First-principles data

When the gas-phase reaction NH3 + cyclo[OSiH2OSiH2OSiH2OSiH2] → NH2SiH2OSiH2OSiH2OSiH2OH (second reactant: a molecular model of a siloxane ring of four Si; surface modeled: silica) is calculated with ωB97M-V//ωB97X-D3(BJ) (remark: not checked against measurements), the activation enthalpy at 298 K (from separated reactants, singlet path) is 116.4 kJ/mol.

We ran r2SCAN with half a core hole on an O atom (neighbours Zn at 1.95 Å (which has 4 O), Zn at 2.03 Å (4 O), Zn at 2.10 Å (4 O), In at 2.12 Å (4 O); 2.12 Å from the defect) at an O vacancy (charge +2; the missing O was bonded to 2 In and 2 Zn; nearest metals Zn at 2.0 Å, Zn at 2.4 Å, In at 2.4 Å, In at 2.7 Å and Zn at 3.0 Å) in amorphous indium gallium zinc oxide with an atomic ratio of In:Ga:Zn = 5:1:6 (smeared by 1 eV, energy axis anchored to the peak position measured for ZnO) (remark: not checked against measurements; a learned potential made the glass) and found that its peak cross-section of the O K-edge absorption (1st of 4 peaks) is 0.82 Mb, its peak cross-section of the O K-edge absorption (2nd of 4 peaks) is 0.94 Mb, its peak cross-section of the O K-edge absorption (3rd of 4 peaks) is 1.00 Mb and its peak cross-section of the O K-edge absorption (4th of 4 peaks) is 0.66 Mb.

When the reaction O-[C3H9Si]* + HfI4 → O-HfI3* + [C3H9Si]I at a full inhibitor layer of (dimethylamino)trimethylsilane (bound by SiMe3(NMe2) + H* → SiC3H9* + C2H7N; 2.8 per nm²), less one molecule per cell, on amorphous SiO$_2$ surface bearing 4.1 OH groups per nm² (in-plane cell area 1.45 nm²) is calculated with HSE06-D3(BJ)//r2SCAN+rVV10 (remark: not checked against measurements; an unconfirmed saddle; one patch of a glass that a learned potential made; the slab has a lower form), the transition-state energy (relative to the separated reactants) is 1.29 eV and the activation barrier (from the adsorbed state) is 2.31 eV.

We ran rev-vdW-DF2 on the CH$_3$CHCO adsorbate on Co(0001) (remark: this method missed its lab check) and found that its adsorption energy (negative if bound) is -1.63 eV and its formation energy (against CH4(g), H2O(g) and H2(g)) is 2.89 eV.

We ran ωB97M-V//ωB97X-D3(BJ) on gas-phase fragmentation of the SiF(NH$_2$)$_2$⁻ anion to SiF(NH$_2$)⁻ and neutral NH$_2$ (remark: not checked against measurements) and found that its dissociation energy at 0 K is 3.97 eV.

When the gas-phase dissociation Ta(NtBu)(NMe2)3⁺ → Ta(NtBu)(NMe2)2⁺ + NMe2 is calculated with ωB97M-V//ωB97X-D3(BJ) (remark: not checked against measurements), the dissociation energy at 0 K is 2.84 eV.

When an adlayer of atomic Ir on Ir(211) (1.09 nm² cell) is calculated with rev-vdW-DF2 (remark: at best metastable in rev-vdW-DF2; lies above a mixture of thinner and denser layers in rev-vdW-DF2), the work function (17.4 per nm²) is 5.54 eV and the mean Bader charge per adsorbate (17.4 per nm²) is -0.04 e.

We ran one-shot HSE06 on r2SCAN+rVV10 orbitals and geometries on a polar o-phase (Pca21) Hf$_{0.5}$Zr$_{0.5}$O$_2$ (111) film with 5 layers of metal ions and vacuum on both sides (P$_s$ along c, interleaved Hf and Zr atomic layers, double-sided NH$_3$ adsorption, 1 per side per 45 Å² cell) (remark: not checked against measurements; sensitive to the arrangement of H; the k-mesh can miss a band edge) and found that its ionisation energy (polarization's positive face) is 5.02 eV, its ionisation energy (polarization's negative face) is 6.56 eV, its electron affinity (polarization's positive face) is 0.84 eV, its electron affinity (polarization's negative face) is 2.38 eV and its computed band gap (counting any surface states) is 4.2 eV.

When an O atom (bonded to 4 In; 3.54 Å from the defect) at an O vacancy holding one H (charge -1; as H on metal; the missing O was bonded to 4 In; nearest metals In at 2.1 Å, In at 2.3 Å, In at 2.3 Å, In at 2.6 Å and Ga at 3.1 Å) in indium gallium oxide (amorphous, 1 In per 1 Ga) is calculated with r2SCAN (remark: such values missed their lab check; a learned potential made the glass; it may ionize in a larger cell; metals trap two of the electrons, and in HSE06 such forms are almost never as stable as charge +1), the quadrupole coupling C_Q of ¹⁷O is 2.10 MHz and the field-gradient asymmetry η is 0.53.

When Mg_6 cluster on bare TaN(100) with a distorted cubic structure of the substrate (most favorable stacked or standing-up configuration) is calculated with PBEsol (remark: the heaped form may be barely stable, or a saddle; a soft, vacancy-free slab, unlike the real crystal), the shortest Mg-Mg distance within the cluster is 3.01 Å, the shortest distance to a surface N atom is 2.15 Å, the net Hirshfeld spin moment on the cluster is 0.0 μB and the adhesion energy against the free cluster frozen in this shape (positive if bound) is 7.28 eV.

When the attack of aqueous F⁻ that breaks the Si–Si bond of the SiGe cluster model SiH(GeH$_3$)$_2$-SiH$_3$ (3 additional explicit H₂O, etchant at 1 mol L⁻¹, associative reaction path) is calculated with ωB97M-V/C-PCM//B3LYP-D4 (remark: this method missed its lab check; the vibrations don't confirm a saddle), the Gibbs energy of the first transition state relative to the separated reactants (Si-F forms, 25 °C) is 48.0 kJ/mol.

When decohesion between adjacent (100) planes in ZrC (space group Fm-3m, no. 225) (cleaved between atomic layers 2.36 Å apart, each surface terminated by both Zr and C) is calculated with r2SCAN (remark: not checked against measurements), the relaxed work of separation (both faces together, in the 1×1 cell) is 3.43 J/m², the rigid work of separation (both faces together, unrelaxed) is 3.58 J/m², the peak traction (in rigid separation) is 26.8 GPa, the opening at the peak traction is 0.49 Å and the rigid work of separation per broken bond is 1.24 eV.

We ran ωB97M-V//ωB97X-D3(BJ) on the gas-phase ligand exchange Cu(dmap)2 + AlH3 → CuH(dmap) + AlH2(dmap) (dmap: 1-dimethylamino-2-propoxide) (remark: not checked against measurements) and found that its reaction enthalpy at 298 K is -92.5 kJ/mol, its Gibbs energy of reaction at 100 °C and 1 bar is -108.2 kJ/mol, its Gibbs energy of reaction at 200 °C and 1 bar is -113.0 kJ/mol, its Gibbs energy of reaction at 300 °C and 1 bar is -117.9 kJ/mol and its Gibbs energy of reaction at 400 °C and 1 bar is -122.8 kJ/mol.

We ran optB88-vdW//r2SCAN+rVV10 on the reaction MoO2Cl2 → MoO2Cl* + Cl* on hydroxylated w-ZnO(0001) with 5.6 bridging OH nm⁻² (in-plane cell area 1.08 nm²) (remark: r2SCAN+rVV10 missed its lab check on barriers; a higher saddle may lie on the way; a lower path may exist; other bonds change too; the polar slab has an unscreened field) and found that its transition-state energy (relative to the separated reactants) is -3.13 eV.

We ran rev-vdW-DF2//r2SCAN+rVV10 on bis(tert-butylimido)bis(dimethylamido)molybdenum adsorbed on W (110), bare (in-plane cell area 1.48 nm²) (remark: this method missed its lab check on desorption) and found that its molecular adsorption energy (negative if bound) is -4.83 eV.

When a free-standing 0.8 nm thick (100) film of CuAl2 (space group I4/mcm) (8 atomic layers, both faces Al-terminated and cut 1.09 Å above the next Al layer) is calculated with r2SCAN (remark: not checked against measurements), the excess energy over the bulk crystal (0 K, surplus atoms referred to Al metal) is 0.272 eV/atom and the excess energy per nominal surface area (0 K, surplus atoms referred to Al metal) is 1.21 J/m².

When dissociation of adsorbed Ta(C$_2$H$_5$)Br$_4$ into Ta(C$_2$H$_4$)Br$_4$* and H* on Al-terminated Al$_3$Ta(110) is calculated with harmonic transition-state theory on r2SCAN+rVV10//rev-vdW-DF2 (remark: the same calculation in rev-vdW-DF2 missed its lab check on barriers; the barrier may be too low, as DFT didn't follow the whole path), the log10 of the forward rate constant in s⁻¹ (200 °C) is 5.3, the log10 of the forward rate constant in s⁻¹ (300 °C) is 6.6, the log10 of the forward rate constant in s⁻¹ (400 °C) is 7.5 and the log10 of the backward rate constant in s⁻¹ (300 °C, per site at unit coverages) is 10.1.

When N$_2$H$_4$ on a-Al$_2$O$_3$ with 7.2 F per nm² (non-dissociative adsorption, θ = 0.90 nm⁻²) is calculated with rev-vdW-DF2//r2SCAN+rVV10 (remark: not checked against measurements; one small patch, and a learned potential made the glass; the surface is metastable, as it has a lower form), the adsorption energy (negative if bound) is -1.76 eV.

We ran rev-vdW-DF2 on SiCl on the mixed cobalt/silicon-terminated CoSi$_2$ (110) surface and found that its net Bader charge on the adsorbate is 0.03 e, its work function change on adsorption (one adsorbate per 1.21 nm²) is 0.09 eV and its highest harmonic wavenumber of the adsorbate is 512 cm-1.

We ran a collision-limit estimate on ωB97M-V//PBE0-D3(BJ) with Lindemann falloff on the gas-phase reaction Hacac → CH3C(OH)CHCO + CH3 (Hacac: acetylacetone (enol)) (remark: not checked against measurements) and found that its log10 of an upper bound on the rate constant in s⁻¹ (300 °C, in 100 Pa of N2) is -15.7.

We ran r2SCAN+rVV10 on the reaction Mo(MeCp)(CO)2(NO) → O* + C8H7MoNO2* (Mo(MeCp)(CO)2(NO) = dicarbonyl(methylcyclopentadienyl)(nitrosyl)molybdenum) at a full inhibitor layer of (dimethylamino)trimethylsilane (bound by SiMe3(NMe2) → SiC5H14N* + ½ H2; 2.0 per nm²) on Mo (110), bare (in-plane cell area 1.54 nm²) (remark: not checked against measurements; the inhibitors move aside, over an unknown barrier; the top may be a constrained point on the way into the layer) and found that its transition-state energy (relative to the separated reactants) is -0.26 eV and its shift of the transition-state energy by the inhibitor (inhibited less uninhibited surface, each at its best site) is 6.52 eV.

When an O atom (bonded to 2 In and 1 Zn; to 3 In and 1 Zn without the defect; 3.05 Å from the defect) at interstitial H (charge -1; as a hydroxyl; nearest metals Ga at 2.4 Å, In at 2.5 Å, In at 2.6 Å, In at 2.8 Å and Ga at 3.0 Å) in amorphous InGaZnO4 of low density (4.75 g/cm³) is calculated with r2SCAN (remark: not checked against measurements; a learned potential made the glass; it may ionize in a larger cell; metals trap two of the electrons, and in HSE06 such forms are almost never as stable as charge +1; without the cell's charged background, about 0.2 eV higher per unit of positive charge; with the core hole its sign may differ), the initial-state O 1s binding-energy shift (relative to its element's mean in the defect-free film) is -0.96 eV and the initial-state O 1s binding-energy shift (relative to the same atom without the defect) is -0.95 eV.

We ran PBEsol ΔSCF on r2SCAN+rVV10 geometries on a surface Ru atom (bonded to 2 H and 9 Ru, and to Al of the adsorbate; level with the adsorbate-free surface's top heavy atom; one of 2 alike) beside reacted AlMe2(OiPr) (split into C4H10AlO (on Ru) and CH4 (with H from the slab, with no bond to the surface)) on Ru(0001), with a full layer of H in fcc hollows (coverage 0.99 per nm²) (remark: its lab check passed, but had no case like this; other products may be lower) and found that its core-level Ru 3d5/2 binding energy (from the Fermi level, calibrated to one measured line) is 279.65 eV and its core-level Ru 3d5/2 binding-energy shift (relative to the substrate's own line) is -0.34 eV.

We ran transition-state theory on HSE06-D3(BJ)//r2SCAN+rVV10 on the reaction Mo(cht)(CO)3 → Mo(cht)(CO)2* + CO (Mo(cht)(CO)3 = tricarbonyl(cycloheptatriene)molybdenum) on AlN(0001) with three NH$_2$ and one NH$_3$ per four surface Al atoms (1.00 nm² periodic slab, gas held at 10 Pa) (remark: r2SCAN+rVV10 missed its lab check on sticking probabilities; the polar slab has an unscreened field) and found that its log10 of the net rate per site in s⁻¹, ignoring competing reactions (150 °C) is -13.9, its log10 of the net rate per site in s⁻¹, ignoring competing reactions (250 °C) is -11.4, its log10 of the net rate per site in s⁻¹, ignoring competing reactions (350 °C) is -9.8 and its log10 of the net rate per site in s⁻¹, ignoring competing reactions (450 °C) is -8.5.

We ran scalar-relativistic LDA on a two-atom system of uncharged Zn and Zr in free space (lowest state found, head-on (180° c.m. scattering), c.m. energies) (remark: not checked against measurements) and found that its distance of closest approach (at 1 eV) is 2.003 Å, its distance of closest approach (at 3 eV) is 1.847 Å, its distance of closest approach (at 10 eV) is 1.596 Å, its distance of closest approach (at 30 eV) is 1.333 Å, its distance of closest approach (at 100 eV) is 1.053 Å and its distance of closest approach (at 300 eV) is 0.818 Å.

We ran optB88-vdW//rev-vdW-DF2 on *CH$_3$N(CH$_2$)CH$_2$O + *O → *CH$_3$N(CH$_2$)CHO + *OH on Cu(111) (remark: not checked against measurements) and found that its reaction energy (each species adsorbed separately) is -0.73 eV.

We ran LAK + defect scattering theory on Al at the Ti position in TiSi$_2$ (space group Cmcm, no. 63) (remark: not checked against measurements) and found that its residual resistivity in the dilute limit (averaged over directions) is 44.7 μΩ cm per at.%.

When a two-atom system of uncharged Al and K in free space (lowest state found, head-on (180° c.m. scattering), c.m. energies) is calculated with scalar-relativistic LDA (remark: not checked against measurements), the distance of closest approach (at 1000 eV) is 0.4225 Å and the distance of closest approach (at 3000 eV) is 0.2589 Å.

We ran PBEsol on r2SCAN geometries on an extra Sb atom in fluorosilicate glass (SiOF) with 7% F (mean over cells' lowest sites) (remark: not checked against measurements; the glass is a bond-switching model) and found that its transition level above valence band (+3/+2) is 0.20 eV, its transition level above valence band (+2/+1) is 1.40 eV, its transition level above valence band (+1/0) is 2.77 eV and its transition level above valence band (0/-1) is 4.67 eV.

When polar orthorhombic (Pca21) HfO$_2$ with Lu on 12.5% of the cation sites and Nb on 12.5% of the cation sites (unstressed, a single quasi-random Hf$_{24}$Lu$_4$Nb$_4$O$_{64}$ supercell, uniform P reversal in which polar and spacer layers trade places) is calculated with r2SCAN+rVV10 (remark: not checked against measurements), the energy of the reversed state relative to the start, with the dopants left in place is -3.7 meV per formula unit and the spontaneous polarization (half the charge switched along c) is 54.0 μC/cm².

When a freestanding (0001)-oriented film of wurtzite GaN (P63mc, 6 cation layers thick) (3 each of Cl⁻ and H⁺ adsorbed on the positive and negative surfaces, respectively, per 2×2 cell of 35 Å²) is calculated with r2SCAN on r2SCAN+rVV10 geometries (remark: not checked against measurements; sensitive to the arrangement of H), the vacuum level at the polarization's positive face minus that at its negative face is 3.74 eV.

When gaseous HfOCl2⁻ (doublet, anion of: dichlorooxohafnium) is calculated with ωB97X-D3(BJ), the harmonic wavenumber (mode 1 of 6 in ascending order) is 60 cm-1, the harmonic wavenumber (mode 2 of 6 in ascending order) is 98 cm-1, the harmonic wavenumber (mode 3 of 6 in ascending order) is 182 cm-1, the harmonic wavenumber (mode 4 of 6 in ascending order) is 304 cm-1, the harmonic wavenumber (mode 5 of 6 in ascending order) is 321 cm-1 and the harmonic wavenumber (mode 6 of 6 in ascending order) is 895 cm-1.